{"compound": "gaseous SOF4⁺", "system": "doublet, cation of: thionyl tetrafluoride", "method": "ωB97X-D3(BJ)", "sulfur–oxygen distance [Å]": 1.527, "shortest distance from the central sulfur atom to a ligand fluorine atom [Å]": 1.497, "max. central atom-ligand distance d(S-F) [Å]": 1.548, "minimum F-S-F angle [degrees]": 92, "maximum bond angle θ(F-S-F) [degrees]": 174, "minimum F-S-O angle [degrees]": 87}
{"compound": "monoclinic HfO2", "space_group": "P21/c", "system": "interstitial Ru, in the lowest form on its migration path", "method": "HSE06", "remark": "not checked against measurements", "relaxation volume in charge state +1 with the Fermi level at the valence band maximum [Å³]": 8.8, "relaxation volume at charge +1, Fermi level at the bottom of the conduction band [Å³]": 8.9}
{"compound": "aqueous cleavage of the Si-O bond of SiH(OH)2-OSiH3 (a cluster model of hydrogen silsesquioxane) by water (helped by H3PO4)", "system": "3 extra explicit H2O, [etchant] = 1 M, associative pathway", "method": "ωB97M-V/C-PCM//B3LYP-D4", "remark": "this method missed its lab check; in ωB97M-V/SMD it lies below a neighboring minimum, so is no barrier from that side", "Gibbs free energy of the first transition state (Si-O bond formation) relative to the separated reactants at 25 °C [kJ/mol]": 57.9, "ΔG(separated reactants → TS2) at 25 °C (H transfer) [kJ/mol]": 83.8, "G(TS3, Si-O breaking + H transfer) − G(separated reactants) at 25 °C [kJ/mol]": 83.0}
{"compound": "titanium(IV) carbide (TiC)", "space_group": "Fm-3m", "system": "random distribution of titanium vacancies, concentration 12% on the titanium sublattice, 5.8 per 100 sites overall, frozen ions, orientationally averaged", "method": "r2SCAN + Kubo-Greenwood on PBEsol geometries", "remark": "not checked against measurements; many defects may have changed form on relaxing; some light atoms bonded to each other", "residual electrical resistivity [μΩ-cm]": 144, "specific residual resistivity of the defects ρ0/c [μΩ cm per % of sites]": 25}
{"compound": "amorphous 1:2:1 indium-gallium-zinc oxide", "system": "Ga atom (with a share of the trapped electrons; neighbours O at 1.83, 1.86 and 1.89 Å; nearest metal In at 2.70 Å; 4.4 Å from the defect) at interstitial H (charge -1; as a hydroxyl; nearest metals In at 2.6 Å, Ga at 2.6 Å, In at 2.6 Å, Ga at 2.9 Å and Ga at 3.3 Å)", "method": "LAK ΔSCF on r2SCAN geometries", "remark": "not checked against measurements; a learned potential made the glass; metals trap two of the electrons, and in HSE06 such forms are almost never as stable as charge +1; includes a lasting rearrangement of the glass; without the cell's charged background, about 0.2 eV higher per unit of positive charge", "Ga 2p chemical shift in binding energy, referenced to the average of all Ga sites in the defect-free film [eV]": -0.15}
{"compound": "Y3Pt2Ga9", "space_group": "Immm", "system": "r2SCAN structure, axes a < b < c", "method": "r2SCAN + Boltzmann transport with a constant mean free path", "remark": "this method missed its lab check; a component's sign depends on the scattering that is assumed; so anisotropic that a polycrystal's value can lie far from the mean", "ordinary RH (B ∥ a, B → 0, 295 K) [×10⁻¹⁰ m³/C]": 3.90, "ordinary Hall coefficient for B ∥ b and ωcτ ≪ 1 at 295 K (RH < 0 for electrons) [×10⁻¹⁰ m³/C]": 1.56, "low-field ordinary Hall coefficient RH at 295 K for B ∥ c [×10⁻¹⁰ m³/C]": -0.896, "direction-averaged ordinary low-field Hall coefficient RH at 295 K (negative for electrons) [×10⁻¹⁰ m³/C]": 1.52}
{"compound": "clean In2O3(111) slab with the bixbyite structure", "system": "ligand transfer O* + SOCl2 → O-SOCl* + Cl*, which hands Cl to a top In atom (originally bonded to 5 O), A = 1.78 nm² per surface cell", "method": "r2SCAN+rVV10", "remark": "not checked against measurements; the ligand ends on another atom", "reaction energy ΔEr from the isolated reactants to the product [eV]": -2.65, "reaction energy from the separated reactants to the product, at the best site found [eV]": -2.90}
{"compound": "a 5-atom Sb cluster on a free monolayer of MoS2, with one top S in 16 missing", "system": "lowest form found, unreacted with the surface", "method": "r2SCAN+rVV10", "remark": "this method missed its lab check; each separated part has a vacancy of its own", "energy gain per atom on clustering of isolated adatoms (positive if clustering is favourable) [eV]": -0.60, "detachment energy of one atom to an isolated adatom [eV]": -0.48, "fragmentation energy into adsorbed clusters of 3 and 2 atoms [eV]": 1.11}
{"compound": "dizirconium silicide (Zr2Si)", "space_group": "I4/mcm", "system": "single Si self-diffusion hop by the vacancy mechanism, d = 2.65 Å, Δ(x, y, z) = (0, 0, -0.5) in fractional coordinates", "method": "RPBE", "remark": "not checked against measurements", "energy barrier Eb [eV]": 1.52}
{"compound": "non-crystalline InGaZnO4 formed by cooling at 3 kelvin per picosecond", "system": "O atom (bonded to 2 In and 2 Ga; 2.99 Å from the defect) at an O vacancy (charge +2; the missing O was bonded to 3 In; nearest metals In at 2.3 Å, In at 2.6 Å, In at 2.7 Å, Ga at 2.8 Å and Ga at 3.1 Å)", "method": "LAK on r2SCAN geometries", "remark": "such values missed their lab check; a learned potential made the glass", "C_Q(¹⁷O) [MHz]": 4.63}
{"compound": "diffusion of the Mo self-interstitial along the (114)[1-10] symmetric tilt grain boundary in C11b MoSi2", "method": "PBEsol", "remark": "not checked against measurements; a path might leave an antisite behind", "Em along [1-10] [eV]": 2.30}
{"compound": "alpha-aluminum(III) oxide", "system": "Cl_i defect", "method": "r2SCAN with HSE06 band edges", "remark": "a lower state may be missing; the guest may have taken a host atom's site; the host's gap may be too narrow; the carriers probably lie mostly on the host's atoms", "ε(+/-) − Ev [eV]": 3.85, "Ec − ε(+/-) [eV]": 4.26}